{"formula": "Te_S point defect in suspended monolayer 1T-SnS2", "xc": "rev-vdW-DF2", "remark": "a lower bound, as the guest's own compounds aren't counted; not checked against measurements", "formation energy when neutral (Sn-rich, with Te from solid Te) [eV]": 0.17, "formation energy when neutral (S-rich, with Te from solid Te) [eV]": 0.72}
{"formula": "free-standing single layer of 1T-HfS2 with one adsorbed platinum atom", "xc": "r2SCAN+rVV10", "remark": "not checked against measurements", "formation energy when neutral (from fcc Pt) [eV]": 1.47}
{"formula": "S-site Ru in free-standing 2H-WS2 single layer", "xc": "r2SCAN+rVV10", "remark": "a lower bound, as the guest's own compounds aren't counted; not checked against measurements", "formation energy when neutral (W-rich, with Ru from hcp Ru) [eV]": 3.63, "formation energy when neutral (S-rich, with Ru from hcp Ru) [eV]": 4.90}
{"formula": "adsorbed oxygen atom on freestanding single-layer WSe2 (2H phase) under a biaxial tensile strain of 4%", "xc": "r2SCAN+rVV10", "remark": "the same atoms are lower as another defect; not checked against measurements", "formation energy when neutral (from O2 gas) [eV]": 0.34}
{"formula": "SH on N's site in free-standing monolayer h-BN", "xc": "HSE06", "remark": "a lower bound, as the guest's own compounds aren't counted; not checked against measurements", "formation energy when neutral (B-rich, with S from α-S and H from H2 gas) [eV]": 0.62, "formation energy when neutral (N-rich, with S from α-S and H from H2 gas) [eV]": 3.28}
{"formula": "Nb on Mo's site beside an adatom of H in free-standing monolayer 2H-MoS2", "xc": "r2SCAN+rVV10", "remark": "the same atoms are lower as another defect; a lower bound, as the guest's own compounds aren't counted; not checked against measurements", "formation energy when neutral (Mo-rich, with Nb from bcc Nb and H from H2 gas) [eV]": -0.30, "formation energy when neutral (S-rich, with Nb from bcc Nb and H from H2 gas) [eV]": -3.08}
{"formula": "C_Se point defect in suspended monolayer 1T-PtSe2", "xc": "HSE06", "remark": "depends on the cell's size; a hybrid suits the metal reservoir poorly; a lower bound, as the guest's own compounds aren't counted; not checked against measurements", "formation energy when neutral (Pt-rich, with C from graphite) [eV]": 3.33, "formation energy when neutral (Se-rich, with C from graphite) [eV]": 4.11}
{"formula": "Ni_ad on free-standing ML InSe", "xc": "HSE06", "remark": "the same atoms are lower as another defect; a hybrid suits the metal reservoir poorly; not checked against measurements", "formation energy when neutral (from fcc Ni) [eV]": 1.92}
{"formula": "CN-for-Te substitution in a suspended 2H-MoTe2 monolayer", "xc": "HSE06", "remark": "not checked against measurements", "formation energy when neutral (from graphite, N2 gas and solid Te) [eV]": 2.66}
{"formula": "substitutional C on the S site in a freestanding pentagonal PdS2 monolayer", "xc": "HSE06", "remark": "a hybrid suits the metal reservoir poorly; a lower bound, as the guest's own compounds aren't counted; not checked against measurements", "formation energy when neutral (S-rich, with C from graphite) [eV]": 2.77, "formation energy when neutral (Pd-rich, with C from graphite) [eV]": 2.12}
{"formula": "Ge-vacancy defect in suspended monolayer GeSe with the puckered, black-phosphorus-like structure", "xc": "r2SCAN+rVV10", "remark": "not checked against measurements", "formation energy when neutral (from diamond-structure Ge) [eV]": 0.80, "formation energy when neutral (Ge-rich) [eV]": 0.80, "formation energy when neutral (Se-rich) [eV]": 0.63}
{"formula": "Ta substituting for Mo adjacent to V_Se in free-standing monolayer 2H-MoSe2", "xc": "rev-vdW-DF2", "remark": "not checked against measurements", "formation energy when neutral (from bcc Ta, bcc Mo and solid Se) [eV]": 2.41}
{"formula": "H_Se point defect in suspended monolayer 1T-ZrSe2", "xc": "HSE06", "remark": "depends on the cell's size; a lower bound, as the guest's own compounds aren't counted; not checked against measurements", "formation energy when neutral (Zr-rich, with H from H2 gas) [eV]": -0.05, "formation energy when neutral (Se-rich, with H from H2 gas) [eV]": 2.30}
{"formula": "Ti_ad on free-standing ML SnO", "xc": "r2SCAN+rVV10", "remark": "the same atoms are lower as another defect; not checked against measurements", "formation energy when neutral (from hcp Ti) [eV]": 2.00}
{"formula": "free-standing MoSi2N4 monolayer with N at the Mo site", "xc": "r2SCAN+rVV10", "remark": "not checked against measurements", "formation energy when neutral (from N2 gas and bcc Mo) [eV]": 10.26}
{"formula": "substitutional Y on the Pd site in a freestanding pentagonal PdSe2 monolayer", "xc": "HSE06", "remark": "a hybrid suits the metal reservoir poorly; not checked against measurements", "formation energy when neutral (from hcp Y and fcc Pd) [eV]": -1.57}
{"formula": "a vacancy on an inner site of S in free-standing monolayer TiS3", "xc": "r2SCAN+rVV10", "remark": "depends on the cell's size; the same atoms are lower as another defect; not checked against measurements", "formation energy when neutral (from α-S) [eV]": 2.62, "formation energy when neutral (Ti-rich) [eV]": 1.13, "formation energy when neutral (S-rich) [eV]": 2.62}
{"formula": "Bi on Se's site in free-standing monolayer SnSe (puckered)", "xc": "rev-vdW-DF2", "remark": "a carrier spreads over the cell; a lower bound, as the guest's own compounds aren't counted; not checked against measurements", "formation energy when neutral (Sn-rich, with Bi from solid Bi) [eV]": 1.04, "formation energy when neutral (Se-rich, with Bi from solid Bi) [eV]": 1.72}
{"formula": "an adatom of Ti on free-standing monolayer 1T-SnSe2", "xc": "r2SCAN+rVV10", "remark": "depends on the cell's size; the same atoms are lower as another defect; not checked against measurements", "formation energy when neutral (from hcp Ti) [eV]": -0.80}
{"formula": "a vacancy of Sb beside a vacancy of Sb in free-standing monolayer antimonene (buckled honeycomb)", "xc": "HSE06", "remark": "depends on the cell's size; not checked against measurements", "formation energy when neutral (from solid Sb) [eV]": 1.99, "formation energy when neutral (with Sb from the monolayer itself) [eV]": 2.11}
{"formula": "H_S point defect in suspended monolayer 1T-ZrS2", "xc": "rev-vdW-DF2", "remark": "depends on the cell's size; not checked against measurements", "formation energy when neutral (from H2 gas and α-S) [eV]": 2.19}